Calculated properties

Within rev-vdW-DF2, an adlayer of EtCp on Si-terminated CoSi2(111) (1.12 nm² cell) is found to have a work function (0.9 per nm²) of 4.34 eV, a mean Bader charge per adsorbate (0.9 per nm²) of -0.69 e, a work function (1.8 per nm²) of 3.91 eV, a mean Bader charge per adsorbate (1.8 per nm²) of -0.73 e, a work function (2.7 per nm²) of 3.58 eV and a mean Bader charge per adsorbate (2.7 per nm²) of -0.80 e.
the clean NiAl(110) surface after uptake of 17.3 Br atoms/nm² (lateral cell area of 0.92 nm²) was studied in RPBE//r²SCAN+rVV10 (remark: a rebuilt layer, which a real surface needn't reach; r2SCAN+rVV10 missed its lab check on level shifts), where its work function equals 5.04 eV and its change in work function from the unmodified surface equals 0.42 eV.
pseudomorphic Ag/Ta(100) (1 monolayer) was studied in r²SCAN+rVV10, where its work function equals 4.39 eV, its shortest distance from the first layer to substrate Ta equals 2.90 Å, its Bader charge per atom of the first layer equals -0.47 e, its magnitude of the top layer's Hirshfeld spin moment per atom equals 0.00 μB and its top layer's d-band centre relative to the Fermi level equals -4.69 eV.
one Ir atom on free-standing graphene with a four-atom hole (one C and its three neighbours) (where it lands, in a periodic sheet of 68 atoms) was studied in r²SCAN+rVV10, where its work function (on the atom's side) equals 4.87 eV.
Within RPBE on rescaled r²SCAN geometries, an unsupported (100) film with a thickness of 0.64 nm, made of cubic titanium nitride (Fm-3m) (3 atomic layers thick, top surface covered by an ordered chlorine overlayer at 5.6 atoms nm⁻²) (remark: this method missed its lab check on elements' work functions) is found to have a work function (mean of the top and bottom faces) of 4.18 eV.
the clean W(110) surface after uptake of 10.6 Cl atoms/nm² (lateral cell area of 0.85 nm²) was studied in r²SCAN+rVV10 (remark: this method missed its lab check on level shifts), where its work function equals 5.08 eV and its change in work function from the unmodified surface equals 0.14 eV.
Within rev-vdW-DF2, an adlayer of acac on Ni/Si-terminated NiSi(010) (axes b < a < c) (1.73 nm² cell, acac: acetylacetonate) is found to have a work function (2.3 per nm²) of 4.03 eV, a mean Bader charge per adsorbate (2.3 per nm²) of -2.19 e, a work function (2.9 per nm²) of 3.83 eV, a mean Bader charge per adsorbate (2.9 per nm²) of -1.76 e, a work function (3.5 per nm²) of 3.98 eV and a mean Bader charge per adsorbate (3.5 per nm²) of -1.58 e.
the clean Mo(100) surface after uptake of 5.1 S atoms/nm² (lateral cell area of 0.79 nm²) was studied in RPBE//r²SCAN+rVV10 (remark: r2SCAN+rVV10 missed its lab check on level shifts; r2SCAN+rVV10's magnetism here may be an artefact), where its work function equals 3.88 eV and its change in work function from the unmodified surface equals -0.02 eV.
a molybdenum film strained to the in-plane lattice constant of monolayer MoS$_2$ (2 ML coverage) was studied in r²SCAN+rVV10, where its work function equals 3.76 eV, its shortest distance from the first layer to substrate S equals 2.55 Å, its Bader charge per atom of the first layer equals 0.22 e, its magnitude of the top layer's Hirshfeld spin moment per atom equals 0.00 μB and its top layer's d-band centre relative to the Fermi level equals 0.03 eV.
the clean Ru(0001) surface after uptake of 7.9 O atoms/nm² (lateral cell area of 0.76 nm²) was studied in RPBE//r²SCAN+rVV10 (remark: r2SCAN+rVV10 missed its lab check on level shifts), where its work function equals 5.54 eV and its change in work function from the unmodified surface equals 0.75 eV.
an adlayer of (CH3)3CN on Si-terminated Mo5Si3(110) (1.68 nm² cell) was studied in rev-vdW-DF2, where its work function (4.2 per nm²) equals 3.06 eV and its mean Bader charge per adsorbate (4.2 per nm²) equals -1.38 e.
Within rev-vdW-DF2, an adlayer of atomic Si on Si-terminated tetragonal WSi2(112) (simulation cell of 1.24 nm² in the surface plane) is found to have a work function (0.8 per nm²) of 4.66 eV, a mean Bader charge per adsorbate (0.8 per nm²) of 0.02 e, a work function (2.4 per nm²) of 4.69 eV, a mean Bader charge per adsorbate (2.4 per nm²) of 0.04 e, a work function (4.8 per nm²) of 4.54 eV and a mean Bader charge per adsorbate (4.8 per nm²) of 0.02 e.
Within rev-vdW-DF2//r²SCAN+rVV10, the clean Pt(111) surface after uptake of 22.5 H atoms/nm² (lateral cell area of 0.80 nm²) (remark: a rebuilt layer, which a real surface needn't reach; r2SCAN+rVV10 missed its lab check on level shifts; r2SCAN+rVV10's magnetism here may be an artefact) is found to have a work function of 4.97 eV and a change in work function from the unmodified surface of -0.96 eV.
An unsupported (110) film with a thickness of 0.8 nm, made of cubic cobalt aluminide (Pm-3m) (4 atomic layers thick, top surface covered by an ordered nitrogen overlayer at 8.9 atoms nm⁻²) was studied in RPBE on rescaled PBEsol geometries (remark: this method missed its lab check on elements' work functions), where its work function (mean of the top and bottom faces) equals 5.01 eV.
an adlayer of I atoms on Mo/Si-terminated t-MoSi$_2$(110) (simulation cell of 1.25 nm² in the surface plane) was studied in rev-vdW-DF2, where its work function (3.2 per nm²) equals 5.34 eV, its mean Bader charge per adsorbate (3.2 per nm²) equals -0.33 e, its work function (4.0 per nm²) equals 5.44 eV, its mean Bader charge per adsorbate (4.0 per nm²) equals -0.31 e, its work function (4.8 per nm²) equals 5.50 eV and its mean Bader charge per adsorbate (4.8 per nm²) equals -0.30 e.
an overlayer of (CH$_3$)$_3$CN on Si-terminated NbSi$_2$(10-12) (simulation cell of 2.05 nm² in the surface plane) was studied in rev-vdW-DF2 (remark: lies above a mixture of thinner and denser layers in rev-vdW-DF2), where its work function (3.4 per nm²) equals 3.58 eV and its mean Bader charge per adsorbate (3.4 per nm²) equals -1.34 e.